Crystal	Case	Method	Remark	Result
amorphous SiO2 with a free OH coverage of 1.4 per nm²	ligand transfer O* + TiF4 → O-TiF3* + F*, which hands F to a top Si atom (originally bonded to 4 O), 1.45 nm² cell	transition-state theory on HSE06-D3(BJ)//r2SCAN+rVV10	not checked against measurements; a higher saddle may lie on the way; one patch of a glass that a learned potential made; the barrier may be largely the molecule's release from another site; the site is in a strained three-membered ring; the surface is metastable, as it has a lower form	log10 of the rate of crossing the barrier in s⁻¹ (from the gas at 1 Torr, per free site, 150 °C) 2.0; log10 of the rate of crossing the barrier in s⁻¹ (from the gas at 1 Torr, per free site, 250 °C) 1.7; log10 of the rate of crossing the barrier in s⁻¹ (from the gas at 1 Torr, per free site, 350 °C) 1.6; log10 of the rate constant of crossing the barrier in s⁻¹ (from the adsorbed state, 150 °C) 2.8; log10 of the rate constant of crossing the barrier in s⁻¹ (from the adsorbed state, 250 °C) 4.5; log10 of the rate constant of crossing the barrier in s⁻¹ (from the adsorbed state, 350 °C) 5.7
stepped Si(001)-(2×1) with nonrebonded SB steps, H-terminated except at the reaction site	reaction Si2H6(g) → Si2H5* + H* (dissociative adsorption) at two neighbouring atoms of a step's edge (bare Si and bare Si), 4.73 nm² cell	transition-state theory on HSE06-D3(BJ)//r2SCAN+rVV10	r2SCAN+rVV10 missed its lab check on barriers; a spin crossing wasn't calculated; its electronic state is in doubt	log10 of the rate of crossing the barrier in s⁻¹ (from the gas at 1 Torr, per free site, 600 °C) 4.2; log10 of the rate of crossing the barrier in s⁻¹ (from the gas at 1 Torr, per free site, 800 °C) 3.9; log10 of the rate of crossing the barrier in s⁻¹ (from the gas at 1 Torr, per free site, 1000 °C) 3.7; log10 of the rate constant of crossing the barrier in s⁻¹ (from the adsorbed state, 400 °C) 11.0; log10 of the rate constant of crossing the barrier in s⁻¹ (from the adsorbed state, 600 °C) 11.2; log10 of the rate constant of crossing the barrier in s⁻¹ (from the adsorbed state, 800 °C) 11.3